| Compound | Symmetry | Case | Theory | Remark | Result |
|---|---|---|---|---|---|
| Be-doped rock-salt MgO (1 Be replacing Mg in 16 formula units) | - | (001) film clamped to the lattice of NbN, space group Cm, pseudocubic axes a ≤ b, single domain at 0 K and fixed strain | GGA-PBEsol | the same calculation in r2SCAN+rVV10 missed its lab check; r2SCAN+rVV10 misses the rise in permittivity seen in real (Be,Mg)O films | orientationally averaged static dielectric constant 14.7; out-of-plane ε(0) 8.07; εs along a 18.0; static relative permittivity along the b axis 18.0; static εr along c 8.07 |
| Si–C bond cleavage in Si(NH₂)₃-CH₂SiH₃ (a cluster model of SiCN) by HF₂⁻ in aqueous solution | - | 3 additional explicit H₂O, etchant at 1 mol L⁻¹, associative reaction path | ωB97M-V/SMD//B3LYP-D4 | this method missed its lab check; probably overstates the barrier, as another protonated group would leave first | activation free energy at 25 °C (largest rise from the reactants or any earlier minimum, on or off the pathway) 117.7 kJ mol⁻¹; base-10 logarithm of the per-bond Eyring rate in s⁻¹ at 25 °C and an etchant concentration of 1 mol L⁻¹ -7.8; dilute-limit log k at 25 °C (k = second-order Eyring rate constant per bond in M⁻¹ s⁻¹) -3.5 |
| Rh2Si | Pnma | (001) surface, outer planes as cut: Si/Rh/Rh/Si at depths of 0.0/0.7/1.5/2.1 Å, axes: 5.5 × 3.9 × 7.4 Å | rev-vdW-DF2 | not checked against measurements | surface formation energy (at mid-range chemical potentials) 2.58 J m⁻²; surface formation energy (Si-poor limit) 2.76 J m⁻²; surface formation energy (Si-rich limit) 2.40 J m⁻² |
| single gas-phase pair of neutral Ar and Fe atoms | - | best candidate found for the electronic ground state | scalar-relativistic r2SCAN | - | ΔE from the lowest to the next-lowest electronic configuration found at R = 0.3 Å 0.94 eV; ΔE from the lowest to the next-lowest electronic configuration found at R = 1 Å 0.30 eV; ΔE from the lowest to the next-lowest electronic configuration found at R = 1.1 Å 0.23 eV; ΔE from the lowest to the next-lowest electronic configuration found at R = 1.2 Å 0.05 eV; ΔE from the lowest to the next-lowest electronic configuration found at R = 1.3 Å 0.06 eV; ΔE from the lowest to the next-lowest electronic configuration found at R = 1.4 Å 0.06 eV |
| Br atom elimination from MnBr₃ upon gas-phase electron capture to leave the MnBr₂⁻ anion | - | - | ωB97M-V//ωB97X-D3(BJ) | not checked against measurements | thermodynamic energy threshold E_thr at 0 K -0.72 eV |
| GaN:B (6.25 cat%), layered hexagonal structure with the layers fixed flat | - | unstressed, disorder represented by a single Ga₄₅B₃N₄₈ quasirandom cell | HSE06 on r2SCAN+rVV10 geometries | not checked against measurements | E − Ewz 449.5 meV per formula unit |
| AlN (aluminum nitride) | - | Ge–vacancy pair moving on the Al sublattice, path: the lowest for long-range travel within one plane, charge -2 | GGA-PBEsol | not checked against measurements | migration energy 2.24 eV |
| Cu (copper) | Fm-3m | freestanding 3.03 nm thick membrane with (110) surface orientation, made, 24 atomic layers thick, [1-10] transport direction, T = 300 K | PBEsol on rescaled r2SCAN geometries | not checked against measurements | width-normalised Sharvin conductance GSh/W 45.1 G₀/nm; conductance per unit cross-section in the ballistic limit 1.16 ×10¹⁵ S/m²; Sharvin conductance per unit area relative to the bulk value 0.977; conductivity ratio σ/σ_bulk assuming equal, constant relaxation times 0.917 |
| the reaction Si3H8* → SiH3SiHSiH3* + H* on Si-terminated C54-TiSi2(111) precovered with 10.3 Cl per nm² | - | 1.36 nm² cell | RPBE//rev-vdW-DF2 | the layer has a lower arrangement that the search missed; the surface itself rearranges; counts from the reactant's rearranged layer; the top may be too high, as its layer is in a higher form than the reactant's; may include a further rebuilding of the surface | transition-state energy referenced to the vapor-phase reactant 3.16 eV |
| amorphous Ga-Zn oxide (Ga:Zn = 1:2) | - | Zn atom (bonded to 4 O; 3.48 Å from the defect) at an O vacancy (charge +2; the missing O was bonded to 2 Ga and 2 Zn; nearest metals Zn at 1.6 Å, Zn at 2.1 Å, Ga at 2.4 Å, Ga at 2.9 Å and Zn at 3.1 Å) | HSE06 on r2SCAN geometries | such values missed their lab check; a learned potential made the glass; includes a lasting rearrangement of the glass | C_Q(⁶⁷Zn) 28.9 MHz |
| Al₃Sc (scandium trialuminide) | Pm-3m | Sc_Al-V_Al pair | r²SCAN | not checked against measurements | migration volume 2.8 Å³; ν0 (Vineyard) 4.0 THz; magnitude of the unstable-mode frequency at the saddle point 4.4 THz |
| interstitial H in amorphous In-Ga oxide (In:Ga = 2:1) | - | 180-atom sample no. 6 | HSE06 (relaxed in HSE06) | a learned potential made the glass; not checked against measurements; the RPA puts such levels lower in energy | +1/-1 charge-state transition level measured downward from the CBM (each charge at its preferred site, non-hydride configurations excluded at -1) -1.01 eV; CTL (+1/-1) depth from the CBM, most stable site at each charge -0.50 eV |
| a free-standing (011) film of 5 cation layers cut from non-polar orthorhombic (Pbcn) ZrO2 | - | indexed on a 5.0 × 5.6 × 5.2 Å cell, bare | HSE06 on r2SCAN+rVV10 geometries | this method missed its lab check; the Pbcn crystal isn't quite a minimum; it may have no barrier to the lower form; only metastable; the k-mesh can miss a band edge | ionisation energy I from bulk Ev (mean of top and bottom faces) 7.37 eV |
| GeS₂ with an amorphous structure | - | one H2 molecule, at one supercell's bottleneck, with a closest H–S contact of 2.56 Å and its centre 2.27 Å from the nearest atom of the empty host | rev-vdW-DF2 on r2SCAN+rVV10 geometries | not checked against measurements; a learned potential made the glass; the top is approximate, as no saddle converged | activation energy for permeation, from the gas phase to the top of the easiest path through the glass 0.29 eV; bottleneck energy of the easiest diffusion path through the glass, relative to the most stable site 0.42 eV |
| single gas-phase pair of neutral Ni and Kr atoms | - | lowest electronic state found, positive when Kr carries the partial positive charge | scalar-relativistic r2SCAN | - | electric dipole moment at an internuclear distance of 2 Å 1.38 D; electric dipole moment at an internuclear distance of 2.2 Å 2.78 D; electric dipole moment at an internuclear distance of 2.4 Å 2.46 D; electric dipole moment at an internuclear distance of 2.6 Å 2.07 D; electric dipole moment at an internuclear distance of 2.8 Å 1.65 D |
| aqueous cleavage of the Si-O bond of Si(CH3)3-OSi(OH)3 (a cluster model of a silylated oxide or low-k film) by H2O2 (keeping its O-O bond) | - | 3 additional explicit H₂O, etchant at 1 mol L⁻¹, associative reaction path | r2SCAN-D4/SMD//B3LYP-D4 | this method missed its lab check | activation free energy at 25 °C (largest rise from the reactants or any earlier minimum) 124.7 kJ mol⁻¹; base-10 logarithm of the per-bond Eyring rate in s⁻¹ at 25 °C and an etchant concentration of 1 mol L⁻¹ -9.1 |